Simulation summary

At the DFT (r2SCAN) level, Pb substituting for Sc in ScBiO3 (space group R3c) (1 in 6) shows a net spin moment of the cell of 1 μB and a largest spin moment on one atom of 0.224 μB. According to DFT (PBEsol), a neutral Ti monovacancy (site 1 of 2) in hexagonal TiSrO3 (space group P6_3/mmc) (30-atom supercell) (remark: doubtful) has a net spin moment of the cell of 3.996 μB. According to DFT (r2SCAN), In replacing Cd (site 2 of 2) in hexagonal Cd2MgS3 (space group P6_3mc) (1 of 12 replaced) (remark: doubtful: the moment doesn't fit the electron count, so bands are partly filled on this k-mesh) has a net spin moment of the cell of 0.778 μB and a largest spin moment on one atom of 0.206 μB. At the r2SCAN+D3(BJ) level, Br replacing Se in trigonal SnTiS3Se (space group P3m1) (1 of 4 replaced) (remark: doubtful) shows a net spin moment of the cell of 0.135 μB and a largest spin moment on one atom of 0.053 μB. According to DFT (r2SCAN), In replacing Zn (site 2 of 2) in trigonal Zn2BeS3 (space group P3m1) (with 25% indium) (remark: doubtful: the moment doesn't fit the electron count, so bands are partly filled on this k-mesh) has a net spin moment of the cell of 0.819 μB and a largest spin moment on one atom of 0.191 μB. According to DFT (LDA), P substituting for O (1-fold site) in MgV2O6 (space group Amm2) (1 in 24) has a net spin moment of the cell of 1.007 μB and a largest spin moment on one atom of 0.797 μB. At the DFT (PBEsol) level, Ti replacing Bi (site 2 of 2) in rhombohedral SnBi2ZnO6 (space group R3) (1 of 8 replaced) shows a net spin moment of the cell of 0.999 μB and a largest spin moment on one atom of 0.708 μB. At the LAK level, a neutral Mg monovacancy in byströmite (MgSb2O6) (36-atom supercell) (remark: doubtful: the moment doesn't fit the electron count, so bands are partly filled on this k-mesh) shows a net spin moment of the cell of 1.387 μB and a largest spin moment on one atom of 0.445 μB.